Crystal & Symmetry & Case & Theory & Remark & Result \\
\hline
amorphous Ga-Zn oxide (Ga:Zn = 5:1) & - & Ga atom (neighbours O at 1.82, 1.86 and 1.88 Å; H at 1.55 Å; nearest metal Ga at 3.14 Å; 1.55 Å from the defect) at an O vacancy holding one H (charge +1; as H on metal; the missing O was bonded to 3 Ga; nearest metals Ga at 1.8 Å, Ga at 2.3 Å, Ga at 3.1 Å, Zn at 3.1 Å and Ga at 3.5 Å) & r2SCAN & not checked against measurements; a learned potential made the glass; without the cell's charged background, about 0.2 eV higher per unit of positive charge; with the core hole its sign may differ & Ga 1s XPS binding energy shift (initial-state approximation) referenced to the mean of all Ga sites in the defect-free film 0.23 eV; Ga 1s binding energy shift in the initial-state approximation, relative to the same atom without the defect 0.05 eV \\
C₂H₅* → CH₃* + CH₂* on aluminum-terminated D0₂₃-phase ZrAl₃(110) & - & - & harmonic transition-state theory on r2SCAN+rVV10//rev-vdW-DF2 & the same calculation in rev-vdW-DF2 missed its lab check on barriers & log10 kf(200 °C) in s⁻¹ -5.5; log10 kf(300 °C) in s⁻¹ -2.2; log10 kf(400 °C) in s⁻¹ 0.1; 300 °C reverse rate constant per site at unit coverages, log10(k/s⁻¹) -6.2 \\
intermediate of the gas-phase ligand exchange Hf(N(CH3)2)4 + AlH(CH3)2 → HfH(N(CH3)2)3 + Al(N(CH3)2)(CH3)2 & - & singlet state, old and new bonds both present & ωB97X-D3(BJ) & - & length of the Hf–N bond that is cleaved in the reaction 2.24 Å; bond order (Mayer) of the Hf–N bond broken on going from reactants to products 0.57; length of the Al–H bond that is cleaved in the reaction 1.68 Å; bond order (Mayer) of the Al–H bond broken on going from reactants to products 0.58; Hf–H separation for the bond created by the reaction 2.13 Å; Hf-H MBO (bond formed on reaction) 0.37 \\
ordered inverse spinel O₄SnZn₂ & P4₁22, tetragonal & Wᵢ & DD-RSH-CAM & a lower state may be missing; the guest may have taken a host atom's site; spin-orbit coupling matters here, and is left out; less sure for a partly filled d or f shell; an unsure finite-size correction; the host's gap may be too wide; this method missed its lab check & trap level Et − Ev (+6/+5) 1.74 eV; trap depth Ec − Et (+6/+5) 3.04 eV \\
GaN(101̄0) with one NH₂ on each surface Ga atom and one H on each surface N atom & - & Hf atom (in C6H18HfN3; bonded to 3 N, and to 2 N of the surface) of the adsorbed product of the step N-H* + Hf(NMe2)4 → N-Hf(NMe2)3* + HNMe2, surface concentration Γ = 1.01 nm⁻² & PBEsol ΔSCF on r2SCAN+rVV10 geometries & not checked against measurements; the product may have lower forms; less sure for a transition metal in a compound & Hf 4f7/2 chemical shift ΔEB relative to Hf with 4 N nearest neighbours in Hf(NMe2)4 vapour -1.21 eV \\
C & Fd-3m & Co on C's site, charge 0, spin 1/2, about C2v symmetry & PBEsol on HSE06 geometries & - & integrated spin density summed over all C sites 0.54 electrons; integrated spin density summed over all Co sites 0.46 electrons \\
amorphous HfO₂ layer between (110)-oriented tungsten electrodes with an additional 6.2 oxygen atoms per square nanometre & - & O atom (bonded to 2 W at 2.14 to 2.15 Å and 2 Hf at 2.26 to 2.40 Å; 3.1 Å from the defect's centre; 1.5 Å into the amorphous HfO2 from the electrode's outer plane) at N on O's site (1.3 Å outside the electrode's outer plane) in a stack & r2SCAN ΔSCF & atoms' shifts narrowly missed their lab check; one small model of the interface; the stack has a lower, rebuilt form; the oxide's binding energies are probably too high & O 1s core-electron binding energy (CEBE) from the Fermi level, with one-line calibration to experiment 530.89 eV \\
bare rutile GeO₂(110) & - & ordered monolayer of C6H6O (R-OH → RO* + H*, R = phenyl, H* on a surface anion), 3.74 molecules/nm², 2 per cell & rev-vdW-DF2 & this kind of calculation missed its lab check; sensitive to the slab's thickness; such tilts were far too large & avg. tail tilt vs. surface normal 30.5 degrees \\
CH₃CH(CH₃)OH* dissociation to CH₃CH(CH₃)O* + H* on CH₂CHCH₂/Ir(111) with 2.9 CH₂CHCH₂ species/nm² & - & slab cell with a surface area of 1.03 nm² & RPBE//rev-vdW-DF2 & - & ΔETS relative to the clean surface (gas-phase reference for both) 0.66 eV \\
monoclinic Ga₂O₃ & - & Ir_Ga, charge +1, spin 1/2, on the Ga site with 6 O at a mean 2.00 Å, about Cs symmetry, nucleus: Ga with 4 O at 1.82 to 1.88 Å, 3.37 Å from the atom with the most spin, mean of 2 alike & HSE06 & - & spin density integrated over the atom's Voronoi cell 0.000 electrons; atomic s spin population ρs (PAW sphere) -0.001 electrons; integrated p spin density inside the atomic PAW sphere -0.002 electrons; d contribution to the site's PAW-sphere spin magnetisation 0.001 electrons \\
a-HfO₂/ML-WS₂ & - & S atom (bonded to 3 W at 2.38 to 2.39 Å; 3.0 Å from the defect's centre; 1.6 Å into the monolayer WS2 from the interface) at an O dangling bond (backed by two Hf) with Cl in place of the O (charge 0; 1.0 Å into the amorphous HfO2 from the interface) in a stack & r2SCAN ΔSCF on HSE06+D3(BJ) geometries & atoms' shifts narrowly missed their lab check; one small model of the interface & EB(S 2p, with defect) − EB(S 2p, same atom without defect) -0.12 eV \\
monoclinic HfO2 & P21/c & W on Hf's site next to a vacancy of Hf, charge -3, spin 1/2, about C1 symmetry, nucleus: O with 1 W at 1.96 Å and 2 Hf at 2.09 to 2.15 Å, 1.96 Å from the atom with the most spin & r2SCAN on HSE06 geometries & - & quadrupolar coupling constant χ of oxygen-17 -2.74 MHz; spin density integrated over the atom's Voronoi cell 0.045 electrons \\
Si2CN4 & Aea2 & Ru on C's site & G0W0@r2SCAN + r2SCAN relaxation energies & less sure for a partly filled d or f shell; the carriers may be the host's own; a charge may not be stable; the host's gap may be too narrow; not converged with the cell's size; not checked against measurements & trap level Et − Ev (+2/+1) 0.60 eV; trap level Et − Ev (-1/-2) 4.95 eV \\
hydrogen interstitial close to the amorphous Al₂O₃/amorphous SiO₂ interface & - & 4.3 Å from interface 2 in a-SiO₂, bonded to 1 O for q = +1 and to 1 Si for q = -1 & HSE06 & one site in one model; its depth differs with its charge; this method missed its lab check; includes rebonding & ΔQ (+1/-1) 8.3 amu^½ Å \\
bare Mo(110) & - & gain peak (mostly the umbrella of CH3 bonded to three Mo) in the infrared difference spectrum (after less before, reacting groups only, field normal to the surface, 20 cm-1 line width) of the step Pt(MeCp)Me3 → Pt(MeCp)Me2* + Me*, 1.1 nm² cell & r2SCAN+rVV10 & such values missed their lab check in r2SCAN+rVV10; other bonds also changed, which the equation doesn't show; the product may have lower forms & wave number (harmonic) 1292 cm-1 \\
Hf & P6₃/mmc, hexagonal & sodium diffusing by the vacancy mechanism, occupying the Hf lattice site, associated with a missing Hf atom & optB86b-vdW on r2SCAN geometries & not checked against measurements & 3D migration barrier 1.02 eV; E_saddle,max (solute hops) − E_min (solute–vacancy pair) 0.39 eV; vacancy–solute binding energy, positive for attraction 0.16 eV \\
the aqueous cleavage of the Si-H bond of SiH2(GeH3)-H (a cluster model of SiGe) by OH⁻ with N(CH3)4⁺ & - & 3 further explicit waters, etchant at 1 mol/L, its parts already together, associative path & B3LYP-D4/C-PCM & this method missed its lab check & rise in G at 25 °C evaluated between the same two points as the ωB97M-V barrier 94.0 kJ/mol \\
Sb₂Te₃ & - & PKA on the Te sublattice, tetradymite, 140-atom cell, T = 0 K, lattice relaxed with r2SCAN+rVV10, knock-on atom with 3 Sb neighbours, launched along [0.09 0.91 -1 0.08], 16° from pointing straight at a bonded neighbour, 0.8 Å miss distance from the Sb atom 2.9 Å ahead & r2SCAN molecular dynamics & not checked against measurements; an atom ends near the limit at which its site counts as vacant & displacement threshold energy Ed for creating a Frenkel pair of any atom 16.4 eV \\
gaseous SnOF2 & - & name: difluorooxotin & G0W0@ωB97X-D3(BJ)//ωB97X-D3(BJ) & not checked against measurements & electron binding energy of occupied level 8, numbered downward from the highest with degenerate levels taken together 36.8 eV \\
tetragonal O₃SrTi & I4/mcm, tetragonal & Cr_Ti, N↑ − N↓ equivalent to 1 μB at q = +1 and 2 μB at q = 0 & HSE06 & depends on the cell's size; may include a distortion of the host itself & trap level Et − Ev (+1/0) 0.91 eV; trap depth Ec − Et (+1/0) 2.44 eV \\
o-phase Hf₀.₅Zr₀.₅O₂(100) on an amorphous SiO₂ layer & - & O atom (bonded to 2 Hf at 2.08 to 2.17 Å and 1 Zr at 2.12 Å; 2.7 Å from the defect's centre; 1.9 Å into the orthorhombic Hf0.5Zr0.5O2 from the interface) at an O vacancy with added 2 F (charge 0; at the interface) in a stack & HSE06 ΔSCF & atoms' shifts narrowly missed their lab check; one small model of the interface; the alloy is an ordered stand-in & EB(O 1s, with defect) − EB(O 1s, same atom without defect) 0.02 eV \\
3R-MoS₂ & - & Cr_Mo & HSE06 & less sure for a partly filled d or f shell; a charge may not be stable; this method missed its lab check & trap depth Ec − Et (-1/-2) 0.02 eV \\
initially adsorbate-free Cu(100) slab with Cl added at an areal density of 3.9 nm⁻² & - & recoil ejection of Cu from the surface, Cu launched straight out along the surface normal, E_recoil = 5.417 eV, 8×Cu-Cu + 1×Cu-Cl bonds, 1.69 Å under the highest atom, A = 1.01 nm², T = 0 K, one run & r2SCAN molecular dynamics & - & potential energy gained by the system at time 137.19 fs 4.48 eV; potential energy gained by the system at time 181.85 fs 4.60 eV \\
α-cristobalite SiO₂(101) surface with 4.9 single silanol groups per nm² & - & band of the O-H stretch of weakly hydrogen-bonded OH bonded to Si (the higher in wavenumber of 2 such; 3 modes per cell) at the reacting site before the step O-H* + MoOCl4 → O-MoOCl3* + HCl, 1.6 nm² per periodic cell & PBEsol & - & average length of the stretching bonds 0.979 Å \\